DFT results

- orthorhombic Ta4Ni3H (Amm2, no. 38): r2SCAN mean atomic volume 13 Å3/atom
- tetragonal Li2CaTa2O7 (I4/mmm, no. 139): r2SCAN DOS effective mass of electrons mde 1.20 m_e, lightest principal electron mass 0.31 m_e, vertical energy gap from the conduction band edge to the next band up 0.14 eV, hole density-of-states effective mass 4.26 m_e, minimum eigenvalue of the hole effective-mass tensor 2.34 m_e, highest hole effective mass in any crystal direction 5.48 m_e
- rhombohedral Li2TiWO6 (R3, no. 146): PBEsol (remark: without LO-TO splitting) ω_max(Γ) 903 1/cm
- RuGaSb (F-43m): PBEsol formation energy from the elements -0.1 eV atom⁻¹
- cubic ThMg2 (Fd-3m, no. 227): PBEsol ω_log 7.0 meV, London penetration depth λL in the clean limit 67 nm, intrinsic coherence length ξ0 260 nm, relative spread of the superconducting gap Δk across the Fermi surface 51 %, λ⟨ω²⟩ 73 meV²
- CaAgAl2 (R-3m): PBEsol net magnetic moment μ 0.0 Bohr magnetons per atom
- orthorhombic CsMoO2(AsO4) (Fddd, no. 70): PBE0 formation energy from the elements -1.8 eV atom⁻¹
- hexagonal AgPt2S3 (P6_3mc, no. 186): r2SCAN+rVV10 crystal density 8.90 g/cm^3, cohesive energy of the solid 4.50 eV atom⁻¹, DOS(EF) 0.024 per eV per atom
- BaYb2SiO5 (I4/mcm): r2SCAN mean atomic volume 14 Å3/atom
- rhombohedral Ti2CO (R-3m, no. 166): isotropic Eliashberg theory in PBEsol isotropic Eliashberg Tc 0.8 K
- trigonal LaZn2P2 (P-3m1, no. 164): phonons alone in r2SCAN, at 300 K mean free path of conduction electrons at 300 K with the r2SCAN meta-GGA 3.7 nm
- ThCuPO (P4/nmm): r2SCAN crystal density 9.04 g/cm^3, cohesive energy of the solid 6.20 eV atom⁻¹, DOS(EF) 0.035 per eV per atom
- SrSnSeS (I-4m2): r2SCAN calculated EP at the smallest direct gap 3.34 eV, calculated optical absorption edge minus bandgap 0.05 eV
- cubic Mg(CN)2 (P-43m, no. 215): G0W0 from r2SCAN calculated smallest direct gap from G0W0 with spin-orbit coupling 11.32 eV, calculated direct QP gap minus fundamental QP gap (G_0W_0, SOC included) 0.13 eV
- tetragonal AgAlCl4 (I-4, no. 82): r2SCAN+rVV10 shear modulus μ 3.2 GPa, modulus of elasticity in tension 8.9 GPa
- tetragonal Na2BaO (P4/nmm, no. 129): PBEsol mean atomic volume 28 Å3/atom
- CsAc2CuSe3S (Cmcm): HSE06 calculated min. direct gap 2.13 eV
- rhombohedral Ti2B2C (R-3m, no. 166): r2SCAN resistivity ρ at 300 K 7 μΩ cm
- cubic Rb2KAs (Fm-3m, no. 225): r2SCAN+rVV10 min. optical phonon freq. 59 1/cm, highest zone-centre vibrational frequency including the LO shift 124 1/cm, in-phase vibration frequency of K and its periodic replicas 74 1/cm
- rhombohedral CaHfO3 (R3c, no. 161): r2SCAN with spin-orbit coupling valley splitting at the valence band maximum (r2SCAN) 0.000 meV
- La2GaAlO6 (R-3), temperature: 300, grain: 20: Boltzmann equation in r2SCAN κl,avg (300 K, phonon BTE, r2SCAN) 4.75 W/m·K, minimum over directions of the lattice thermal conductivity κl at 300 K from r2SCAN Boltzmann transport 4.38 W/m·K, lattice thermal conductivity anisotropy ratio κ_max/κ_min at 300 K (BTE, r2SCAN) 1.25, mean relative phonon linewidth at 300 K (BTE, r2SCAN) 2.7 %, r2SCAN BTE coherent share of κ_lat at 300 K 11 %, phonon thermal conductivity for 20 nm grains at 300 K calculated with r2SCAN 3.2 W/m·K
- tetragonal Pt4Cu4Zn (I4/mmm, no. 139): r2SCAN calculated band gap Eg 0.0 eV
- cubic BiTeI (F-43m, no. 216): r2SCAN clamped-ion permittivity ε∞ computed with the r2SCAN functional 8.53 [lab value: BiTeI (P3m1): electronic permittivity 19 (in the basal plane)]
- monoclinic Zn6Ge3Se5S7 (Cm, no. 8), gap: HSE06, wavelength: 589, thickness: 500: r2SCAN with spin-orbit coupling, by independent particles and with the shift to HSE06's gap variation of the optical absorption onset with polarisation (SOC included) 0.00 eV, absorption coefficient α at λ = 589 nm (SOC included) 0.00 per μm, upper limit of solar power conversion efficiency (PCE) for a 500 nm film with SOC included 3.5 %, IPA optical dielectric constant including spin-orbit interaction 5.91, Abbe number νd with spin-orbit interaction included 12.5